Simulation summary

* aluminum arsenide, interstitial germanium (Ge<sub>i</sub>) diffusion, charge state +2: r²SCAN migration barrier (in all three dimensions) 1.60 eV
* ZrCa<sub>6</sub>Se<sub>8</sub> (Fm-3m), (110)-oriented surface, outermost layer a half-occupied layer of Se, subsurface a half-occupied layer of Ca, a half-occupied layer of Se and Ca<sub>2</sub>ZrSe<sub>4</sub>: r2SCAN+rVV10 filled surface states above valence top 0.29 eV, tensile surface stress averaged over directions 0.3 N/m